Relaxed structures from a DFT study of Ru substituting for Al at the Σ5 (210)[001] symmetric tilt grain boundary in CsCl-type NiAl

They can include metastable forms and reference structures, such as a clean host or a free molecule. Learned potentials proposed many of the starting structures, and made any amorphous part.

A periodic cell (Al87Ni88Ru), relaxed in r2SCAN with the first 24 atoms held:
176
Lattice="5.7275 6.4036 0 -5.7275 6.4036 0 0 0 28.8485" pbc="T T T"
Al -2.148 4.396 0.746
Al 0.716 4.396 0.746
Al 3.58 4.396 0.746
Al 0.716 10.8 0.746
Ni -3.58 6.177 1.605
Ni -0.716 6.177 1.605
Ni 2.148 6.177 1.605
Ni 5.012 6.177 1.605
Al 0.716 1.721 1.888
Al -2.148 8.125 1.888
Al 0.716 8.125 1.888
Al 3.58 8.125 1.888
Ni -2.148 4.043 27.233
Ni 0.716 4.044 27.233
Ni 3.58 4.043 27.233
Ni 0.716 10.447 27.233
Al -0.716 2.226 28.099
Al -3.58 8.63 28.099
Al -0.716 8.63 28.099
Al 2.148 8.63 28.099
Ni -5.012 6.721 28.502
Ni -2.148 6.721 28.502
Ni 0.716 6.721 28.502
Ni 3.58 6.721 28.502
Ni -0.718 3.617 2.634
Ni 2.146 3.617 2.639
Ni -0.714 10.02 2.638
Ni 2.151 10.02 2.634
Al -2.148 5.548 3.391
Al 0.713 5.546 3.391
Al 3.58 5.546 3.392
Al 0.719 11.95 3.391
Ni -0.719 1.121 3.926
Ni -3.585 7.53 3.923
Ni -0.711 7.53 3.923
Ni 2.15 7.525 3.926
Al -2.148 3.003 4.584
Al 0.702 3.004 4.58
Al -2.148 9.408 4.575
Al 0.729 9.408 4.58
Ni -3.575 4.915 5.278
Ni -0.722 4.915 5.277
Ni 2.14 4.9 5.265
Ni -0.71 11.304 5.264
Al -5.013 6.846 5.881
Al 0.716 6.846 5.881
Al 3.578 6.838 5.881
Al -2.149 6.857 5.869
Ni -0.727 2.344 6.507
Ni 2.156 8.748 6.508
Ni -3.592 8.764 6.473
Ni -0.705 8.765 6.473
Al -2.149 4.286 7.181
Al 0.697 4.286 7.177
Al 3.579 4.29 7.166
Al 0.732 10.69 7.177
Ni -3.557 6.226 7.825
Ni -0.742 6.226 7.825
Ni 2.136 6.203 7.825
Ni 5.02 6.204 7.825
Al 0.699 1.746 8.426
Al 0.728 8.149 8.427
Al -2.149 8.174 8.395
Al 3.578 8.117 8.46
Ni -0.76 3.678 9.104
Ni 2.127 3.699 9.077
Ni -0.7 10.103 9.077
Ni 2.187 10.08 9.104
Al -4.973 5.575 9.749
Al 0.673 5.575 9.749
Al 3.578 5.578 9.749
Al -2.151 5.619 9.863
Ni -3.587 7.58 10.283
Ni -0.714 7.578 10.284
Ni -0.688 1.043 10.403
Ni 2.116 7.445 10.403
Al -2.15 9.446 10.938
Al -2.15 2.933 11.004
Al 0.715 3.015 10.963
Al 0.711 9.418 10.962
Ni -3.571 4.775 11.737
Ni -0.73 4.776 11.737
Ni 2.114 4.936 11.675
Ni -0.687 11.34 11.675
Al -4.854 6.828 12.293
Ru -2.151 6.832 12.305
Al 0.553 6.829 12.293
Al 3.577 6.825 12.339
Ni -0.641 2.27 12.82
Ni 2.067 8.674 12.82
Ni -3.516 8.86 12.797
Ni -0.785 8.86 12.797
Al -2.15 4.031 13.667
Al 0.717 4.134 13.701
Al 3.577 4.288 13.691
Al 0.71 10.536 13.703
Ni -3.52 5.946 14.126
Ni -0.781 5.948 14.127
Ni 2.042 6.125 14.053
Ni 5.112 6.124 14.052
Al -3.576 8.355 15.131
Al -0.726 8.356 15.131
Al -0.711 1.963 15.188
Al 2.135 8.368 15.188
Ni -4.985 6.586 16.043
Ni -2.151 6.602 16.047
Ni 0.684 6.586 16.045
Ni 3.575 6.561 15.989
Al -3.582 4.627 16.332
Al -0.72 4.627 16.332
Al 2.133 4.646 16.314
Al -0.709 11.05 16.315
Ni -2.151 2.739 17.061
Ni 0.735 2.739 17.061
Ni 0.688 9.143 17.061
Ni -2.152 9.155 17.051
Al -0.724 0.818 17.8
Al -3.579 7.232 17.83
Al -0.724 7.232 17.83
Al 2.149 7.222 17.8
Ni 3.576 5.247 18.341
Ni -2.15 5.251 18.347
Ni 0.715 5.25 18.355
Ni 0.711 11.653 18.355
Al -0.718 3.372 18.999
Al 2.148 3.374 19.005
Al -0.722 9.778 19.005
Al 2.145 9.776 18.999
Ni 0.709 1.48 19.69
Ni -2.15 7.882 19.705
Ni 0.717 7.884 19.69
Ni 3.577 7.881 19.683
Al -3.582 5.942 20.301
Al -0.718 5.942 20.301
Al 2.147 5.942 20.295
Al 5.008 5.942 20.295
Ni -2.149 4.038 20.913
Ni 0.713 4.038 20.91
Ni 3.577 4.037 20.913
Ni 0.715 10.442 20.909
Al -0.72 2.109 21.596
Al -3.584 8.512 21.6
Al -0.715 8.512 21.601
Al 2.149 8.512 21.596
Ni -5.016 6.576 22.235
Ni -2.149 6.576 22.238
Ni 0.717 6.576 22.235
Ni 3.578 6.575 22.231
Al -3.581 4.659 22.857
Al -0.717 4.659 22.857
Al 2.146 4.657 22.857
Al -0.716 11.061 22.857
Ni -2.149 2.725 23.516
Ni 0.713 2.725 23.515
Ni -2.149 9.129 23.518
Ni 0.718 9.129 23.515
Al -0.718 0.823 24.162
Al -3.581 7.227 24.162
Al -0.716 7.227 24.162
Al 2.148 7.227 24.162
Ni -2.148 5.316 24.793
Ni 0.716 5.315 24.796
Ni 3.579 5.314 24.794
Ni 0.715 11.718 24.795
Al -0.716 3.388 25.395
Al 2.147 3.387 25.395
Al -0.716 9.791 25.395
Al 2.148 9.791 25.395
Ni 0.715 1.501 26.105
Ni -2.148 7.905 26.106
Ni 0.716 7.905 26.105
Ni 3.58 7.905 26.106
Al -3.58 5.964 26.728
Al -0.716 5.965 26.728
Al 2.148 5.965 26.727
Al 5.011 5.964 26.727

A periodic cell (Al87Ni88Ru, net moment 1.7 μB), relaxed in r2SCAN with the first 24 atoms held:
176
Lattice="5.7275 6.4036 0 -5.7275 6.4036 0 0 0 28.8485" pbc="T T T"
Al -2.148 4.396 0.746
Al 0.716 4.396 0.746
Al 3.58 4.396 0.746
Al 0.716 10.8 0.746
Ni -3.58 6.177 1.605
Ni -0.716 6.177 1.605
Ni 2.148 6.177 1.605
Ni 5.012 6.177 1.605
Al 0.716 1.721 1.888
Al -2.148 8.125 1.888
Al 0.716 8.125 1.888
Al 3.58 8.125 1.888
Ni -2.148 4.043 27.233
Ni 0.716 4.044 27.233
Ni 3.58 4.043 27.233
Ni 0.716 10.447 27.233
Al -0.716 2.226 28.099
Al -3.58 8.63 28.099
Al -0.716 8.63 28.099
Al 2.148 8.63 28.099
Ni -5.012 6.721 28.502
Ni -2.148 6.721 28.502
Ni 0.716 6.721 28.502
Ni 3.58 6.721 28.502
Ni -0.717 3.616 2.634
Ni 2.147 3.616 2.638
Ni -0.714 10.019 2.638
Ni 2.15 10.019 2.634
Al -2.148 5.545 3.389
Al 0.714 5.544 3.39
Al 3.58 5.543 3.39
Al 0.718 11.947 3.389
Ni -0.718 1.118 3.926
Ni -3.584 7.526 3.923
Ni -0.712 7.526 3.923
Ni 2.149 7.522 3.925
Al -2.148 2.999 4.582
Al 0.705 2.999 4.578
Al -2.148 9.403 4.574
Al 0.726 9.403 4.578
Ni -3.577 4.906 5.273
Ni -0.72 4.906 5.273
Ni 2.142 4.895 5.264
Ni -0.711 11.299 5.263
Al -5.013 6.84 5.878
Al -2.149 6.849 5.868
Al 0.715 6.84 5.878
Al 3.578 6.833 5.878
Ni -0.724 2.338 6.501
Ni 2.154 8.742 6.502
Ni -3.59 8.755 6.473
Ni -0.708 8.756 6.473
Al -2.149 4.279 7.177
Al 0.7 4.278 7.174
Al 3.579 4.281 7.166
Al 0.729 10.682 7.174
Ni -3.562 6.218 7.819
Ni -0.737 6.218 7.819
Ni 2.138 6.199 7.82
Ni 5.018 6.199 7.82
Al 0.703 1.736 8.427
Al 0.725 8.139 8.427
Al -2.149 8.161 8.4
Al 3.578 8.113 8.453
Ni -0.752 3.668 9.098
Ni 2.13 3.684 9.078
Ni -0.702 10.088 9.078
Ni 2.179 10.071 9.098
Al 0.681 5.567 9.745
Al 3.578 5.57 9.744
Al 0.747 11.97 9.745
Al -2.151 5.599 9.828
Ni -3.585 7.557 10.3
Ni -0.716 7.556 10.3
Ni -0.694 1.043 10.393
Ni 2.122 7.446 10.393
Al -2.15 9.443 10.943
Al -2.15 2.94 10.995
Al 0.712 3.009 10.963
Al 0.715 9.412 10.963
Ni -3.572 4.791 11.726
Ni -0.728 4.792 11.725
Ni 2.119 4.923 11.675
Ni -0.691 11.326 11.675
Al -4.893 6.822 12.295
Ru -2.151 6.828 12.303
Al 0.592 6.823 12.296
Al 3.577 6.821 12.327
Ni -0.659 2.282 12.818
Ni 2.085 8.686 12.818
Ni -3.533 8.835 12.8
Ni -0.768 8.836 12.8
Al -2.15 4.054 13.672
Al 0.719 4.138 13.696
Al 3.577 4.26 13.684
Al 0.707 10.541 13.698
Ni -3.539 5.968 14.121
Ni -0.763 5.97 14.123
Ni 2.071 6.114 14.061
Ni 5.083 6.114 14.06
Al -3.579 8.367 15.145
Al -0.723 8.367 15.145
Al -0.714 1.97 15.186
Al 2.138 8.374 15.186
Ni -4.996 6.593 16.044
Ni -2.151 6.607 16.043
Ni 0.694 6.594 16.045
Ni 3.575 6.575 16.007
Al -3.585 4.638 16.33
Al -0.718 4.637 16.329
Al 2.138 4.651 16.315
Al -0.714 11.055 16.316
Ni -2.152 2.75 17.062
Ni 0.731 2.749 17.063
Ni -2.152 9.161 17.058
Ni 0.693 9.152 17.064
Al -0.723 0.828 17.806
Al -3.58 7.238 17.827
Al -0.722 7.238 17.827
Al 2.149 7.232 17.807
Ni -2.15 5.257 18.347
Ni 3.577 5.255 18.347
Ni 0.716 5.257 18.355
Ni 0.71 11.66 18.355
Al -0.718 3.38 19.001
Al 2.147 3.381 19.007
Al -0.721 9.785 19.007
Al 2.145 9.784 19.001
Ni 0.71 1.487 19.691
Ni -2.15 7.888 19.702
Ni 0.717 7.891 19.691
Ni 3.577 7.889 19.687
Al -3.582 5.948 20.3
Al -0.718 5.948 20.3
Al 2.146 5.949 20.297
Al 5.009 5.949 20.297
Ni -2.149 4.044 20.915
Ni 0.713 4.045 20.911
Ni 3.578 4.044 20.913
Ni 0.715 10.448 20.91
Al -0.719 2.114 21.598
Al -3.583 8.517 21.601
Al -0.716 8.518 21.601
Al 2.148 8.518 21.598
Ni -5.014 6.581 22.236
Ni -2.149 6.581 22.237
Ni 0.716 6.581 22.236
Ni 3.578 6.58 22.233
Al -3.581 4.663 22.858
Al -0.717 4.663 22.858
Al 2.146 4.662 22.858
Al -0.716 11.065 22.858
Ni -2.149 2.729 23.517
Ni 0.714 2.728 23.516
Ni -2.149 9.132 23.518
Ni 0.717 9.132 23.516
Al -0.717 0.826 24.162
Al -3.581 7.23 24.163
Al -0.716 7.23 24.163
Al 2.148 7.229 24.162
Ni -2.148 5.318 24.794
Ni 0.716 5.317 24.796
Ni 3.579 5.317 24.794
Ni 0.715 11.721 24.796
Al -0.716 3.389 25.395
Al 2.147 3.389 25.395
Al -0.716 9.793 25.395
Al 2.148 9.793 25.396
Ni 0.716 1.502 26.105
Ni -2.148 7.906 26.106
Ni 0.716 7.906 26.105
Ni 3.58 7.906 26.106
Al -3.58 5.965 26.728
Al -0.716 5.966 26.728
Al 2.148 5.965 26.727
Al 5.011 5.965 26.727

A slab (Al87Ni88Ru), relaxed in r2SCAN with the first 24 atoms held:
176
Lattice="5.7275 6.4036 0 -5.7275 6.4036 0 0 0 40.62" pbc="T T F"
Ni -2.148 4.039 18.481
Ni 0.717 4.04 18.481
Ni 3.581 4.039 18.481
Ni 0.717 10.443 18.481
Al -0.716 2.218 19.343
Al -3.579 8.622 19.343
Al -0.715 8.622 19.343
Al 2.149 8.622 19.343
Ni -5.011 6.712 19.749
Ni -2.147 6.712 19.749
Ni 0.717 6.712 19.749
Ni 3.58 6.712 19.749
Al -2.148 4.391 20.841
Al 0.717 4.391 20.841
Al 3.581 4.391 20.841
Al 0.717 10.795 20.841
Ni -3.579 6.17 21.699
Ni -0.716 6.17 21.699
Ni 2.149 6.17 21.699
Ni 5.013 6.17 21.699
Al 0.717 1.718 21.979
Al -2.147 8.121 21.979
Al 0.717 8.121 21.979
Al 3.58 8.121 21.979
Al -3.685 8.371 6.444
Al 2.249 8.372 6.445
Al -0.718 1.994 6.469
Al -0.718 8.288 6.676
Ni -5.077 6.59 7.194
Ni -2.337 6.632 7.215
Ni 0.901 6.631 7.214
Ni 3.641 6.589 7.193
Al -3.603 4.697 7.573
Al 2.167 4.696 7.574
Al -0.718 11.035 7.61
Al -0.717 4.853 7.723
Ni -2.314 9.203 8.233
Ni 0.877 9.206 8.23
Ni -2.081 2.853 8.29
Ni 0.646 2.853 8.291
Al -0.718 0.847 9.046
Ru -0.718 7.251 9.029
Al -3.631 7.26 9.064
Al 2.195 7.263 9.063
Ni 3.625 5.243 9.619
Ni -2.262 5.302 9.619
Ni 0.827 5.304 9.621
Ni 0.666 11.645 9.618
Al -0.717 9.646 10.164
Al -0.718 3.425 10.266
Al 2.125 3.381 10.264
Al 2.167 9.783 10.264
Ni 0.668 1.472 10.975
Ni -2.256 7.872 10.983
Ni 0.82 7.867 10.983
Ni 3.626 7.875 10.973
Al -0.719 5.992 11.463
Al -3.624 5.931 11.567
Al 2.19 5.931 11.569
Al 5.011 5.916 11.556
Ni -2.136 4.062 12.182
Ni 0.701 4.063 12.183
Ni -2.125 10.396 12.161
Ni 0.692 10.396 12.161
Al -0.717 8.481 12.832
Al -0.717 2.12 12.871
Al -3.604 8.513 12.864
Al 2.171 8.512 12.863
Ni -5.027 6.568 13.507
Ni -2.152 6.565 13.484
Ni 0.718 6.565 13.484
Ni 3.595 6.567 13.507
Al -3.589 4.652 14.105
Al -0.717 4.667 14.11
Al 2.156 4.652 14.105
Al -0.716 11.045 14.107
Ni -2.149 2.734 14.772
Ni 0.718 2.734 14.773
Ni -2.145 9.121 14.759
Ni 0.713 9.121 14.758
Al -0.716 0.831 15.427
Al -3.581 7.228 15.415
Al -0.716 7.222 15.409
Al 2.149 7.228 15.414
Ni -2.155 5.315 16.034
Ni 0.723 5.315 16.034
Ni 3.585 5.317 16.037
Ni 0.712 11.72 16.036
Al -0.716 3.39 16.649
Al 2.153 3.386 16.646
Al -0.715 9.787 16.643
Al 2.144 9.789 16.645
Ni 0.72 1.502 17.357
Ni -2.145 7.9 17.352
Ni 0.714 7.9 17.352
Ni 3.576 7.906 17.357
Al -3.579 5.961 17.974
Al -0.715 5.959 17.972
Al 2.149 5.961 17.973
Al 5.012 5.963 17.975
Ni -0.715 3.609 22.73
Ni 2.15 3.609 22.73
Ni -0.715 10.012 22.73
Ni 2.149 10.013 22.73
Al -2.147 5.535 23.484
Al 0.717 5.535 23.483
Al 3.581 5.535 23.484
Al 0.717 11.938 23.484
Ni -0.716 1.115 24.011
Ni -3.58 7.518 24.012
Ni -0.716 7.518 24.011
Ni 2.148 7.518 24.012
Al -2.148 2.99 24.673
Al 0.716 2.99 24.672
Al -2.147 9.393 24.673
Al 0.716 9.394 24.673
Ni -3.58 4.889 25.365
Ni -0.716 4.888 25.364
Ni 2.148 4.888 25.365
Ni -0.716 11.292 25.365
Al -5.012 6.832 25.957
Al -2.148 6.831 25.957
Al 0.715 6.831 25.957
Al 3.579 6.832 25.957
Ni -0.716 2.334 26.586
Ni -3.58 8.737 26.586
Ni -0.716 8.737 26.586
Ni 2.148 8.737 26.586
Al -2.149 4.257 27.269
Al 0.715 4.257 27.269
Al 3.579 4.257 27.269
Al 0.715 10.66 27.269
Ni -3.581 6.195 27.888
Ni -0.717 6.195 27.888
Ni 2.147 6.194 27.888
Ni 5.01 6.194 27.888
Al 0.715 1.71 28.521
Al -2.149 8.113 28.521
Al 0.715 8.113 28.522
Al 3.578 8.113 28.521
Ni -0.718 3.62 29.192
Ni 2.146 3.62 29.192
Ni -0.718 10.023 29.192
Ni 2.146 10.023 29.192
Al -2.15 5.548 29.806
Al 0.714 5.548 29.806
Al 3.578 5.548 29.806
Al 0.714 11.951 29.806
Ni -0.718 1.062 30.435
Ni -3.582 7.465 30.435
Ni -0.718 7.465 30.435
Ni 2.146 7.465 30.435
Al -2.15 2.988 31.121
Al 0.713 2.988 31.121
Al -2.15 9.392 31.121
Al 0.714 9.392 31.121
Ni -3.583 4.915 31.704
Ni -0.719 4.915 31.704
Ni 2.145 4.915 31.704
Ni -0.719 11.318 31.704
Al -5.014 6.877 32.377
Al -2.15 6.877 32.377
Al 0.713 6.877 32.377
Al 3.577 6.877 32.377
Ni -0.719 2.389 32.995
Ni -3.582 8.792 32.995
Ni -0.718 8.792 32.995
Ni 2.145 8.792 32.995
Al -2.151 4.275 33.717
Al 0.713 4.276 33.717
Al 3.577 4.275 33.717
Al 0.713 10.679 33.717
Ni -3.582 6.188 34.119
Ni -0.719 6.188 34.119
Ni 2.145 6.188 34.119
Ni 5.009 6.188 34.119

A slab (Al87Ni88Ru), relaxed in r2SCAN with the first 24 atoms held:
176
Lattice="5.7275 6.4036 0 -5.7275 6.4036 0 0 0 40.62" pbc="T T F"
Ni -2.148 4.039 18.481
Ni 0.717 4.04 18.481
Ni 3.581 4.039 18.481
Ni 0.717 10.443 18.481
Al -0.716 2.218 19.343
Al -3.579 8.622 19.343
Al -0.715 8.622 19.343
Al 2.149 8.622 19.343
Ni -5.011 6.712 19.749
Ni -2.147 6.712 19.749
Ni 0.717 6.712 19.749
Ni 3.58 6.712 19.749
Al -2.148 4.391 20.841
Al 0.717 4.391 20.841
Al 3.581 4.391 20.841
Al 0.717 10.795 20.841
Ni -3.579 6.17 21.699
Ni -0.716 6.17 21.699
Ni 2.149 6.17 21.699
Ni 5.013 6.17 21.699
Al 0.717 1.718 21.979
Al -2.147 8.121 21.979
Al 0.717 8.121 21.979
Al 3.58 8.121 21.979
Al -0.719 2.058 6.472
Al -3.625 8.385 6.517
Al 2.187 8.386 6.518
Al -0.719 8.611 6.624
Ni -5.103 6.629 7.142
Ni 3.665 6.628 7.144
Ni -2.139 6.683 7.212
Ni 0.702 6.683 7.213
Al -3.666 4.734 7.604
Al 2.229 4.731 7.603
Al -0.719 4.763 7.59
Ru -0.718 10.972 7.561
Ni -2.11 2.872 8.302
Ni 0.672 2.872 8.301
Ni -2.341 9.153 8.406
Ni 0.905 9.155 8.407
Al -0.718 0.84 9.028
Al -3.649 7.229 9.033
Al 2.212 7.229 9.033
Al -0.718 7.283 9.039
Ni -2.157 5.318 9.588
Ni 0.721 5.317 9.589
Ni 3.594 5.288 9.632
Ni 0.696 11.69 9.631
Al -0.719 9.793 10.178
Al -0.718 3.408 10.266
Al 2.102 3.401 10.297
Al 2.189 9.806 10.298
Ni -2.171 7.882 10.92
Ni 0.736 7.883 10.921
Ni 0.682 1.467 10.965
Ni 3.61 7.871 10.966
Al -3.592 5.944 11.547
Al 2.157 5.945 11.547
Al -0.718 5.96 11.536
Al 5.01 5.934 11.57
Ni -2.135 4.042 12.196
Ni 0.701 4.043 12.195
Ni 3.589 4.015 12.176
Ni 0.703 10.419 12.176
Al -3.587 8.508 12.845
Al -0.717 8.5 12.823
Al 2.153 8.508 12.846
Al -0.717 2.112 12.867
Ni -5.014 6.579 13.501
Ni -2.153 6.576 13.473
Ni 0.719 6.576 13.474
Ni 3.581 6.579 13.502
Al -3.584 4.661 14.108
Al -0.717 4.669 14.122
Al 2.151 4.66 14.108
Al -0.716 11.06 14.112
Ni -2.146 9.13 14.745
Ni 0.714 9.13 14.745
Ni -2.151 2.732 14.772
Ni 0.719 2.732 14.772
Al -0.716 0.83 15.42
Al -3.575 7.232 15.413
Al -0.716 7.229 15.405
Al 2.143 7.232 15.413
Ni -2.151 5.318 16.043
Ni 0.719 5.318 16.043
Ni 3.581 5.322 16.038
Ni 0.716 11.726 16.038
Al -0.715 3.391 16.647
Al 2.155 3.389 16.643
Al -0.715 9.791 16.639
Al 2.142 9.792 16.642
Ni -2.145 7.904 17.349
Ni 0.714 7.904 17.349
Ni 0.718 1.504 17.353
Ni 3.579 7.907 17.352
Al -3.579 5.963 17.974
Al -0.715 5.962 17.973
Al 2.149 5.963 17.974
Al 5.012 5.962 17.974
Ni -0.715 3.609 22.73
Ni 2.149 3.609 22.73
Ni -0.715 10.013 22.73
Ni 2.149 10.013 22.73
Al -2.147 5.534 23.484
Al 0.717 5.534 23.483
Al 3.581 5.534 23.484
Al 0.717 11.938 23.484
Ni -0.716 1.114 24.011
Ni -3.58 7.518 24.012
Ni -0.716 7.518 24.011
Ni 2.148 7.518 24.012
Al -2.148 2.99 24.673
Al 0.716 2.99 24.673
Al -2.148 9.393 24.673
Al 0.716 9.393 24.673
Ni -3.58 4.888 25.365
Ni -0.716 4.888 25.365
Ni 2.147 4.888 25.364
Ni -0.716 11.291 25.365
Al -5.012 6.831 25.957
Al -2.148 6.831 25.957
Al 0.715 6.831 25.957
Al 3.579 6.831 25.957
Ni -0.716 2.333 26.586
Ni -3.58 8.737 26.586
Ni -0.717 8.737 26.586
Ni 2.147 8.737 26.586
Al -2.149 4.256 27.269
Al 0.715 4.256 27.269
Al 3.579 4.256 27.269
Al 0.715 10.66 27.269
Ni -3.581 6.194 27.888
Ni -0.717 6.194 27.888
Ni 2.146 6.194 27.888
Ni 5.01 6.194 27.888
Al 0.714 1.709 28.521
Al -2.149 8.113 28.522
Al 0.715 8.113 28.522
Al 3.578 8.113 28.521
Ni -0.718 3.619 29.192
Ni 2.146 3.619 29.192
Ni -0.718 10.023 29.192
Ni 2.146 10.023 29.192
Al -2.15 5.547 29.806
Al 0.714 5.547 29.806
Al 3.577 5.547 29.806
Al 0.714 11.951 29.806
Ni -0.718 1.061 30.435
Ni -3.582 7.465 30.435
Ni -0.718 7.465 30.435
Ni 2.146 7.465 30.435
Al -2.151 2.988 31.121
Al 0.713 2.988 31.121
Al -2.151 9.391 31.121
Al 0.713 9.391 31.121
Ni -3.583 4.914 31.704
Ni -0.719 4.914 31.704
Ni 2.145 4.914 31.704
Ni -0.719 11.318 31.704
Al -5.014 6.876 32.377
Al -2.151 6.876 32.377
Al 0.713 6.876 32.377
Al 3.577 6.876 32.377
Ni -0.719 2.388 32.995
Ni -3.583 8.792 32.995
Ni -0.719 8.792 32.995
Ni 2.145 8.792 32.995
Al -2.151 4.275 33.717
Al 0.713 4.274 33.717
Al 3.577 4.274 33.717
Al 0.713 10.678 33.717
Ni -3.583 6.187 34.119
Ni -0.719 6.187 34.119
Ni 2.145 6.187 34.119
Ni 5.009 6.187 34.119

A slab (Al87Ni88Ru), relaxed in r2SCAN with the first 24 atoms held:
176
Lattice="5.7275 6.4036 0 -5.7275 6.4036 0 0 0 40.62" pbc="T T F"
Ni -2.148 4.039 18.481
Ni 0.717 4.04 18.481
Ni 3.581 4.039 18.481
Ni 0.717 10.443 18.481
Al -0.716 2.218 19.343
Al -3.579 8.622 19.343
Al -0.715 8.622 19.343
Al 2.149 8.622 19.343
Ni -5.011 6.712 19.749
Ni -2.147 6.712 19.749
Ni 0.717 6.712 19.749
Ni 3.58 6.712 19.749
Al -2.148 4.391 20.841
Al 0.717 4.391 20.841
Al 3.581 4.391 20.841
Al 0.717 10.795 20.841
Ni -3.579 6.17 21.699
Ni -0.716 6.17 21.699
Ni 2.149 6.17 21.699
Ni 5.013 6.17 21.699
Al 0.717 1.718 21.979
Al -2.147 8.121 21.979
Al 0.717 8.121 21.979
Al 3.58 8.121 21.979
Ru -0.72 8.601 6.433
Al -0.718 1.945 6.519
Al -3.343 8.386 6.488
Al 1.903 8.388 6.489
Ni -2.045 6.545 7.221
Ni 0.607 6.544 7.22
Ni -4.945 6.642 7.183
Ni 3.507 6.642 7.182
Al -0.718 11.052 7.503
Al -0.719 4.596 7.63
Al -3.581 4.696 7.639
Al 2.144 4.696 7.637
Ni -2.213 2.747 8.258
Ni 0.775 2.747 8.259
Ni -2.146 9.246 8.447
Ni 0.709 9.246 8.448
Al -0.719 0.825 9.005
Al -3.551 7.232 9.034
Al 2.114 7.233 9.034
Al -0.718 7.305 9.009
Ni -2.123 5.285 9.621
Ni 0.687 5.285 9.621
Ni 3.586 5.316 9.612
Ni 0.703 11.72 9.611
Al -0.719 3.355 10.223
Al 2.128 3.398 10.276
Al -0.718 9.83 10.322
Al 2.163 9.802 10.275
Ni 0.71 1.448 10.924
Ni -2.146 7.895 10.938
Ni 0.71 7.896 10.938
Ni 3.582 7.851 10.924
Al -0.718 5.959 11.55
Al -3.571 5.947 11.55
Al 2.136 5.947 11.55
Al 5.01 5.948 11.563
Ni -2.134 4.028 12.159
Ni 0.7 4.029 12.16
Ni 3.565 4.041 12.212
Ni 0.728 10.445 12.211
Al -0.717 2.096 12.837
Al -3.59 8.509 12.841
Al 2.155 8.509 12.84
Al -0.717 8.516 12.854
Ni -5.006 6.567 13.496
Ni -2.147 6.589 13.486
Ni 0.714 6.589 13.487
Ni 3.573 6.567 13.496
Al -3.562 4.66 14.114
Al -0.717 4.662 14.105
Al 2.129 4.66 14.114
Al -0.716 11.063 14.121
Ni -2.142 2.723 14.756
Ni 0.71 2.723 14.756
Ni -2.155 9.134 14.765
Ni 0.724 9.134 14.765
Al -0.716 0.824 15.415
Al -3.579 7.231 15.414
Al -0.716 7.234 15.412
Al 2.147 7.231 15.414
Ni -2.142 5.32 16.044
Ni 0.711 5.321 16.044
Ni 3.575 5.316 16.04
Ni 0.721 11.72 16.04
Al -0.715 3.387 16.642
Al 2.143 3.387 16.644
Al -0.715 9.791 16.644
Al 2.154 9.791 16.643
Ni 0.715 1.5 17.355
Ni -2.148 7.906 17.352
Ni 0.718 7.906 17.351
Ni 3.581 7.903 17.355
Al -3.578 5.962 17.975
Al -0.716 5.963 17.976
Al 2.148 5.962 17.975
Al 5.013 5.962 17.974
Ni -0.715 3.609 22.73
Ni 2.149 3.609 22.73
Ni -0.715 10.013 22.729
Ni 2.149 10.013 22.73
Al -2.147 5.535 23.484
Al 0.717 5.535 23.483
Al 3.581 5.535 23.484
Al 0.717 11.938 23.484
Ni -0.716 1.114 24.011
Ni -3.579 7.518 24.012
Ni -0.716 7.518 24.011
Ni 2.148 7.518 24.012
Al -2.147 2.99 24.672
Al 0.716 2.99 24.672
Al -2.147 9.393 24.673
Al 0.716 9.393 24.673
Ni -3.58 4.888 25.364
Ni -0.716 4.888 25.364
Ni 2.148 4.888 25.365
Ni -0.716 11.291 25.365
Al -5.012 6.831 25.957
Al -2.148 6.831 25.957
Al 0.715 6.831 25.957
Al 3.579 6.831 25.957
Ni -0.716 2.333 26.586
Ni -3.58 8.737 26.586
Ni -0.716 8.737 26.586
Ni 2.147 8.737 26.586
Al -2.149 4.256 27.269
Al 0.715 4.256 27.269
Al 3.579 4.256 27.269
Al 0.715 10.66 27.269
Ni -3.581 6.194 27.888
Ni -0.717 6.194 27.888
Ni 2.146 6.194 27.888
Ni 5.01 6.194 27.888
Al 0.715 1.709 28.522
Al -2.149 8.113 28.521
Al 0.715 8.113 28.521
Al 3.578 8.113 28.522
Ni -0.718 3.619 29.192
Ni 2.146 3.619 29.192
Ni -0.718 10.023 29.192
Ni 2.146 10.023 29.192
Al -2.15 5.547 29.806
Al 0.714 5.547 29.806
Al 3.578 5.547 29.806
Al 0.714 11.951 29.806
Ni -0.718 1.061 30.435
Ni -3.582 7.465 30.435
Ni -0.718 7.465 30.435
Ni 2.146 7.465 30.435
Al -2.15 2.988 31.121
Al 0.713 2.988 31.121
Al -2.15 9.392 31.121
Al 0.713 9.392 31.121
Ni -3.583 4.914 31.704
Ni -0.719 4.914 31.704
Ni 2.145 4.914 31.704
Ni -0.719 11.318 31.704
Al -5.014 6.876 32.377
Al -2.15 6.876 32.377
Al 0.713 6.876 32.377
Al 3.577 6.876 32.377
Ni -0.718 2.388 32.995
Ni -3.582 8.792 32.995
Ni -0.718 8.792 32.995
Ni 2.145 8.792 32.995
Al -2.15 4.275 33.717
Al 0.713 4.275 33.717
Al 3.577 4.275 33.717
Al 0.713 10.679 33.717
Ni -3.582 6.188 34.12
Ni -0.719 6.188 34.12
Ni 2.145 6.188 34.12
Ni 5.009 6.188 34.12
